Simulation summary

(100) NaAg₂AsO₄ surface (I4̄2m), film thickness 4.9 Å by HISS (remark: doubtful: it includes the strain energy of another functional's geometry) → surface formation energy 0.61 J/m2